{"compound": "hafnium tantalum iron antimonide (HfTa3Fe5Sb4)", "space_group": "No. 160", "method": "DFT-r2SCAN", "enthalpy of formation [eV/atom]": -0.11}
{"compound": "nickel iron fluoride (Ni2FeF6)", "space_group": "No. 14", "method": "r²SCAN+U", "mass density [g/cm³]": 4.62, "energy above the convex hull of competing phases [meV atom⁻¹]": 1}
{"compound": "Hf-Ta-Cu-Sn compound Hf3Ta2CuSn3", "space_group": "No. 193", "system": "spin-orbit: if heavy", "method": "the Boltzmann equation for a metal (on r²SCAN's electron-phonon coupling, with PBEsol's spin-orbit correction)", "electron-phonon resistivity ρe-ph at T = 300 K [μΩ·cm]": 106.70, "electrical resistivity due to phonon scattering at 300 K in the direction of highest conductivity (r²SCAN plus any spin-orbit coupling correction) [μΩ·cm]": 54.92, "resistivity along the most resistive direction divided by that along the least resistive (r²SCAN, any spin-orbit correction included)": 3.67, "electron mean free path λ (300 K) [nm]": 2.8, "electron Drude lifetime τD at T = 300 K from r2SCAN, with spin–orbit correction if any [fs]": 7.5, "line resistivity at 8 nm linewidth and 300 K (square cross-section, r2SCAN with any spin-orbit coupling correction) [μΩ·cm]": 66.9}
{"compound": "arsenic triselenide", "space_group": "No. 12", "method": "HSE06 with spin-orbit coupling where it matters, averaged at 300 K, over all directions", "direction-averaged hole mass from HSE06 [m_0]": 0.61}
{"compound": "Ba-Sn compound Ba2Sn", "space_group": "No. 62", "system": "(001) face", "method": "r²SCAN+rVV10", "surface energy [J/m^2]": 0.55}
{"compound": "niobium nitride (Nb2N3)", "space_group": "No. 62", "method": "DFT-r2SCAN", "modulus of elasticity in shear [GPa]": 150, "Young's modulus (Y) [GPa]": 390}
{"compound": "InCrO3", "space_group": "R-3", "system": "(01-12) surface", "method": "DFT-r2SCAN", "surface energy [J/m^2]": 1.45}
{"compound": "Mg3Al8Si3P14", "space_group": "No. 1", "method": "DFT-PBEsol", "mass density [g/cm³]": 2.32, "energy above the convex hull of competing phases [meV atom⁻¹]": 11}
{"compound": "sulfur", "space_group": "No. 148", "method": "DFT-r2SCAN", "first peak position above the first inflection point [eV]": 0.5}
{"compound": "hafnium beryllium germanide (HfBeGe)", "space_group": "No. 194", "method": "r²SCAN+rVV10", "mass density [g/cm³]": 9.93, "energy above the convex hull of competing phases [meV atom⁻¹]": 7, "crystal binding energy relative to isolated atoms [eV/atom]": 5.48, "DOS at the Fermi level [per eV per atom]": 0.11}
{"compound": "barium hafnium tantalum oxide (Ba2HfTaO6)", "space_group": "No. 225", "system": "(210) face", "method": "DFT-r2SCAN", "work function Φ [eV]": 1.80}
{"compound": "magnesium molybdenum nitride (MgMo2N3)", "space_group": "No. 194", "system": "spin-orbit: if heavy", "method": "DFT-r2SCAN", "line resistivity at 8 nm linewidth and 300 K (square cross-section, r2SCAN with any spin-orbit coupling correction) [μΩ·cm]": 28.0}
{"compound": "Rb3Bi4O12", "space_group": "Im-3m", "method": "r²SCAN, from the Fermi surface", "directionally averaged Drude plasma energy [eV]": 2.36}
{"compound": "silver mercury aluminum telluride (AgHg2AlTe4)", "space_group": "No. 121", "system": "temperature: 300", "method": "r²SCAN+rVV10", "phonon thermal conductivity along the c axis at 300 K from r2SCAN Boltzmann transport calculations [W/mK]": 0.46}
{"compound": "MgAlSbTe", "space_group": "R3m", "system": "temperature: 300", "method": "Boltzmann equation in PET-MAD, on a structure that the potential relaxed and DFT didn't", "average κL at 300 K (MLIP, BTE) [W/mK]": 18.63, "BTE-calculated κ_latt in the direction of easiest heat flow at 300 K (ML interatomic potential) [W/mK]": 20.75, "lattice thermal conductivity along the least conductive direction at 300 K (BTE, machine-learned potential) [W/mK]": 14.38, "lattice thermal conductivity anisotropy ratio κ_max/κ_min at 300 K (BTE, machine-learned potential)": 1.44, "isotopically pure mean κL at 300 K (MLIP, BTE) [W/mK]": 19.67, "average phonon broadening relative to mode frequency at 300 K from the BTE with a machine-learning force field [%]": 0.45}
{"compound": "palladium selenide (Pd3Se4)", "space_group": "No. 12", "system": "(001) face", "method": "r²SCAN+rVV10", "work function Φ [eV]": 5.46}
{"compound": "platinum iridium sulfide (Pt3IrS8)", "space_group": "No. 10", "system": "temperature: 300", "method": "DFT-r2SCAN", "phonon thermal conductivity along the c axis at 300 K from r2SCAN Boltzmann transport calculations [W/mK]": 6.31}
{"compound": "YBeSi", "space_group": "I41md", "method": "DFT-r2SCAN", "enthalpy of formation [eV/atom]": -0.69}
{"compound": "ThNF", "space_group": "R-3m", "method": "DFT-r2SCAN", "direction-averaged CLTE at 300 K (full QHA with r2SCAN) [ppm/°C]": 10.7, "fraction of the positive contribution to thermal expansion canceled by modes with negative Grüneisen parameters at 300 K (r2SCAN) [%]": 0.00, "minimum principal CTE α_min at 300 K (r2SCAN) [ppm/°C]": 8.0, "maximum coefficient of linear thermal expansion in any direction at 300 K (r2SCAN) [ppm/°C]": 14.0, "spread in linear thermal expansivity among the three axes at 300 K calculated with r2SCAN [ppm/°C]": 6.0}
{"compound": "Mg2Ti3Rh2AuIn3(101)", "space_group": "No. 119", "method": "DFT-r2SCAN", "remark": "may be polar", "surface energy [J/m^2]": 1.44}
{"compound": "potassium neodymium oxide (KNdO2)", "space_group": "No. 194", "method": "DFT-HSE06", "remark": "4f levels left out", "calculated Eg [eV]": 5.26}
{"compound": "Cu2Sc2O2SeS", "space_group": "P4mm", "method": "DFT-HSE06", "calculated smallest direct gap [eV]": 2.45}
{"compound": "silver molybdenum oxide (Ag4MoO4)", "space_group": "No. 82", "method": "DFT-r2SCAN", "enthalpy of formation [eV/atom]": -0.99}
{"compound": "double perovskite tricalcium tungstate", "method": "DFT-r2SCAN", "total magnetic moment per atom [μB per atom]": 0.00}
{"compound": "sodium lithium lutetium oxide (Na2Li4Lu4O9)", "space_group": "No. 12", "method": "DFT-HSE06", "atomic volume [Å^3/atom]": 12.4}
{"compound": "Ta-Mo compound TaMo3", "space_group": "No. 123", "system": "(113) face", "method": "DFT-r2SCAN", "surface energy [J/m^2]": 3.31}
{"compound": "rock-salt InP", "space_group": "Fm-3m", "system": "spin-orbit: if heavy", "method": "anisotropic Eliashberg theory in r²SCAN", "anisotropic Eliashberg Tc (r2SCAN, with any spin-orbit correction) [K]": 14.0}
{"compound": "magnesium hafnium nitride (MgHf2N3)", "space_group": "No. 164", "method": "DFT-r2SCAN", "K0 [GPa]": 220}
{"compound": "B6O7N5H11", "space_group": "No. 4", "system": "gap: HSE06, wavelength: 589, thickness: 500", "method": "DFT-r2SCAN", "calculated Kane energy at the minimum direct band gap [eV]": 0.00}
{"compound": "Sc3MgC", "space_group": "Pm-3m", "method": "DFT (LDA)", "mass density [g/cm³]": 3.08, "energy above the convex hull of competing phases [meV atom⁻¹]": -14, "DOS at the Fermi level [per eV per atom]": 1.54}
{"compound": "Fe-Co-Pt compound Fe8Co3Pt", "space_group": "No. 139", "system": "(110) face", "method": "DFT-r2SCAN", "surface energy [J/m^2]": 2.67}
{"compound": "Mg10N", "space_group": "C2/m", "system": "(15-1) surface", "method": "DFT-r2SCAN", "surface energy [J/m^2]": 0.68}